DFT results

CrB-type vanadium monoboride, +0.75% isotropic strain within the (001) plane by DFT-PBE → largest V–ligand distance in the first coordination shell 2.354 angstrom, lattice strain perpendicular to the (001) planes -0.273 %
CdV$_{2}$Sc$_{2}$Mg in Cmmm, no. 65, +1.6% isotropic strain within the (001) plane by DFT-PBEsol → largest V–ligand distance in the first coordination shell 2.872 angstrom, lattice strain perpendicular to the (001) planes -1.939 %
VNbTa in Imma, no. 74, -1.5% isotropic strain within the (001) plane by DFT-PBE → largest V–ligand distance in the first coordination shell 2.616 angstrom, lattice strain perpendicular to the (001) planes 1.669 %
V$_{2}$NbTaO$_{10}$ in Pm, no. 6, -0.5% isotropic strain within the (100) plane by DFT-PBE → largest V–ligand distance in the first coordination shell 1.991 angstrom, lattice strain perpendicular to the (100) planes 0.122 %
VTaN$_{2}$ in Imm2, no. 44, -3% [010] uniaxial strain by DFT-PBE → largest V–ligand distance in the first coordination shell 2.199 angstrom, mean transverse strain ε$_{trans}$ 0.544 %
HfVS$_{2}$Se$_{2}$, two-dimensional crystal, in-plane ε$_{xx}$ = ε$_{yy}$ = +0.5% by DFT-PBE (remark: doubtful) → largest V–ligand distance in the first coordination shell 2.570 angstrom
VWSi$_{2}$ in Pmm2, no. 25, +2.4% isotropic strain within the (010) plane by DFT-PBE → largest V–ligand distance in the first coordination shell 2.499 angstrom, lattice strain perpendicular to the (010) planes -2.660 %
vanadium(II) selenide in Cmcm, no. 63, under 2 GPa by DFT-PBEsol → largest V–ligand distance in the first coordination shell 2.550 angstrom, change in cell volume -2.169 %